VF2 (P42/mnm)
functional: DFT-LDA
net moment: 1.00 μB/atom

(11-20) wurtzite SZn surface, thickness t = 3.8 Å
functional: PBEsol+D3(BJ)
ionization energy: 6.31 eV
measured: SZn (phase not stated): ionisation energy = 7.5 eV (photothreshold)

BrClNi (R3m), 2D sheet, thickness of 2 layers
functional: PBE+D2
largest spin moment on one atom: 1.433 μB

Cl2GeP2Zn2 (C2), 2D sheet, 1 layer thick
functional: PBE+D3(BJ)
remark: doubtful
electron affinity: 3.75 eV

GeSi2C2Sn (P3m1), (11-20) surface, 7.0 Å film
functional: SevenNet-0 (machine-learned potential)
surface energy: 0.67 J/m2

beta-GaAlO3 (C2/m), (100) surface, 5.9 Å film
functional: DFT (PBE)
ionization energy: 6.83 eV

titanium vanadium oxide TiVO4 (Cmmm), neutral vanadium-on-Ti antisite, simulation box of 24 atoms
functional: DFT-LDA
mean outward shift of the defect site's first shell of neighbours: -0.037 Å
largest shift of a host atom: 0.051 Å

NiCoB2 (P21/m)
functional: PET-OMat-S (machine-learned potential)
energy of formation: -0.30 eV/atom

ScPO4 (I-4), (100) surface, 8.6 Å film
functional: PBE0
electron affinity: 3.34 eV

Pd (Fm-3m), (110) surface, 6.9 Å film
functional: DFT (PBEsol)
mean distance to the nearest neighbour: 2.662 Å
distance between the film's outermost nuclei: 5.302 Å
shortest distance between two atoms: 2.651 Å

hexagonal GaTe (P63/mmc), 2D sheet, thickness of 3 layers
functional: r2SCAN+rVV10
ionization energy: 4.91 eV
measured: GaTe (C2/m): ionisation energy = 4.95 eV

marcasite-type As2Ni, Cu_{Ni}, 1/8 substitution
functional: LAK
density of states within about 0.4 eV of the Fermi level: 0.336 states/eV per atom

potassium lanthanum hafnium oxide KLaHf2O6 (I-42m), La_{Hf}⁰, 40-atom supercell, elemental reference states
functional: SevenNet-0 (machine-learned potential)
defect formation energy: 3.89 eV

AlInI6O18 (P3)
functional: HSE06@PBE
calculated band gap: 4.74 eV

(10-10) 2H-CSi surface, 13.4-Å-thick slab passivated with hydrogen
functional: r2SCAN meta-GGA
surface energy relative to the bulk and H2 molecules: 0.014 J/m²

(110) ordered Sn0.5Ge0.5 surface (F-43m), 4.3-Å-thick slab passivated with hydrogen
functional: DFT (PBE)
electron affinity: 3.45 eV